Simulation summary

1. Se2I2BrCl (P1, no. 1): LAK (remark: doubtful: it includes the strain energy of another functional's geometry) excess enthalpy over a mechanical mixture of P1 SeICl and P1 SeIBr 4.75 meV atom⁻¹
2. Se4I4Br3Cl (P1, no. 1): r²SCANh (remark: doubtful: it includes the strain energy of another functional's geometry) excess enthalpy over a mechanical mixture of P1 SeICl and P1 SeIBr 1.557 meV atom⁻¹